1. Mg9In2Sn in P4/mmm, neutral N at an interstitial site (N_i), 24-atom simulation cell, with respect to the elemental phases: rev-vdW-DF2 (remark: doubtful: it includes the strain energy of another functional's geometry) defect formation enthalpy ΔHf -1.97 eV
2. Sr3Rh7Cu2 in C2/m, neutral Cu-site vacancy (VCu), 36-atom simulation cell, with respect to the elemental phases: PET-MAD-S 1.6 (machine-learned potential) defect formation enthalpy ΔHf 1.33 eV
3. cubic K3Bi in Fm-3m, neutral Cu at an interstitial site (Cu_i), K-rich limit, 32-atom supercell: HSE06 (remark: doubtful: it includes the strain energy of another functional's geometry) defect formation enthalpy ΔHf 1.46 eV
4. Sr2Pt3GaSi4 in P-4m2, neutral Si-site vacancy (VSi) (site 3 of 3), 30-atom simulation cell, with respect to the elemental phases: r²SCAN defect formation enthalpy ΔHf 1.44 eV